crystal	method	result
B in a void on the film side of the a-Ti0.50Si0.50/Si interface (sample 1, site 3, coordinated by 1 Ti and 3 Si)	HSE06 + spin-orbit coupling	segregation energy relative to the bulk -0.96 eV; shift in the Schottky barrier for electrons -0.033 eV
P for Si in the film (site 8, with 4 Ti and 5 Si as neighbours) at a contact of amorphous Ti0.50Si0.50 on Si, wide sample 4	r²SCAN (VASP, relaxed, k points: 3)	segregation energy relative to the bulk -0.62 eV; shift in the Schottky barrier for electrons 0.024 eV; ΔV (doped − undoped) 4.54 Å^3
amorphous Ti0.50(Si,Ge)0.50 contact to Si0.5Ge0.5 with Si replaced by P at film site 3 (sample 17, neighbouring atoms 3 Ti, 1 Ge and 2 Si)	r²SCAN (VASP, relaxed, k points: 4)	segregation energy relative to the bulk -0.96 eV; shift in the Schottky barrier for electrons 0.005 eV; ΔV (doped − undoped) -3.47 Å^3
Ga for Ge in plane 1 (site 3, with 1 Ti, 2 Ge and 1 Si as neighbours) at a contact of amorphous Ti0.33(Si,Ge)0.67 on Si0.5Ge0.5, sample 2	HSE06 (our DFT code, unrelaxed, k points: 2)	segregation energy relative to the bulk -0.24 eV; shift in the Schottky barrier for electrons 0.250 eV